Computed values

* Cr2Si5O12 [P-1, No. 2]: r²SCAN+U formation enthalpy -2.78 eV/atom
* BaSrVWO6 [R-3, No. 148]: r²SCANh formation enthalpy -2.88 eV/atom
* thorium diselenide [Pnma, No. 62]: r²SCAN+rVV10 formation enthalpy -2.04 eV/atom
* As2TeS2 [Cc, No. 9]: optB86b-vdW formation enthalpy -0.05 eV/atom
* Y2TaPdS6 [P2_1/c, No. 14]: r²SCAN+rVV10 formation enthalpy -1.57 eV/atom
* Cs2AgCu2Fe2TaSe8 [P2]: r2SCAN formation enthalpy -0.73 eV/atom
* NbMoSn2 [R-3m]: r2SCAN formation enthalpy -0.01 eV/atom
* CaVO3F [P21/m]: r2SCAN formation enthalpy -3.16 eV/atom
* Cu2TiO4 [P2/m, No. 10]: r²SCAN+U+rVV10 formation enthalpy -1.85 eV/atom
* RuP3 [C2/c]: r²SCAN+rVV10 formation enthalpy -0.55 eV/atom
* Ca2TiF6 [I4/mmm]: r²SCAN+U formation enthalpy -3.95 eV/atom
* IrTaO5 [P2/m]: r²SCAN+rVV10 formation enthalpy -1.88 eV/atom
* Ti2Ni3Bi3 [Cmcm, No. 63]: r²SCAN+rVV10 formation enthalpy -0.17 eV/atom
* Pb2InSbTe4 [R-3m]: r²SCAN+rVV10 formation enthalpy -0.32 eV/atom
* VBO4 [I4_1/amd, No. 141]: HSE06 formation enthalpy -2.17 eV/atom
* Ag2TaSbO6 [Fmmm, No. 69]: r²SCAN+rVV10 formation enthalpy -1.57 eV/atom
* Y5C2As4 [C2/m, No. 12]: r²SCAN+rVV10 formation enthalpy -1.39 eV/atom
* Sc2Mn3Fe [Cmcm, No. 63]: r2SCAN formation enthalpy -0.07 eV/atom
* BaCo4N2 [I-4m2]: r2SCAN formation enthalpy 0.01 eV/atom
* Ag2CdGePo4 [I-4, No. 82]: r²SCAN+rVV10 formation enthalpy 0.02 eV/atom
* MgSc3GeN5 [Pm, No. 6]: r2SCAN formation enthalpy -1.54 eV/atom
* MgScV2MoN5 [P63mc]: PBEsol formation enthalpy -1.25 eV/atom
* HoFeC [P4_2/mmc, No. 131]: r2SCAN formation enthalpy -0.32 eV/atom
* FeScGeSe5 [P2_1/m, No. 11]: r²SCAN+rVV10 formation enthalpy -0.79 eV/atom